First-principles data

With DFT (r2SCAN), we obtain for Zr2CoNiSi2 (C2/m, No. 12) (+0.75% uniaxial strain parallel to [100]) a distance from Co to its farthest first-shell neighbor of 2.544 Å and a strain averaged over the two transverse directions of -0.156 %.
Calculations on V3Rh3Co2 (Immm) with DFT (PBEsol) yield a distance from Co to its farthest first-shell neighbor of 2.581 Å.
Calculations on Co2Cu4Al (C2/m) (-1% biaxial strain in the (001) plane) with DFT (PBEsol) yield a distance from Co to its farthest first-shell neighbor of 2.697 Å and a (001) out-of-plane strain of 0.970 %.
With DFT (r2SCAN), we obtain for CoPt3GeSi3 (Pm, No. 6) ((010) biaxial strain, ε = -2.4%) a distance from Co to its farthest first-shell neighbor of 2.962 Å and a (010) out-of-plane strain of 2.718 %.
Calculations on CoIn2 (Fddd, No. 70) (+1.5% uniaxial strain parallel to [001]) with DFT (r2SCAN) yield a distance from Co to its farthest first-shell neighbor of 2.749 Å and a strain averaged over the two transverse directions of -0.328 %.
With DFT (PBEsol), we obtain for IrCo4 (C2/m, No. 12) (-0.8% uniaxial strain parallel to [100]) a distance from Co to its farthest first-shell neighbor of 2.585 Å and a strain averaged over the two transverse directions of 0.172 %.
With DFT (r2SCAN), we obtain for Co2Se3 (P21/m) (-0.5% uniaxial strain along [001]) a distance from Co to its farthest first-shell neighbor of 2.777 Å.
Calculations on HfCoGe (Pnma) (-1.2% biaxial strain in the (001) plane) with DFT (r2SCAN) yield a distance from Co to its farthest first-shell neighbor of 2.475 Å and a (001) out-of-plane strain of 1.148 %.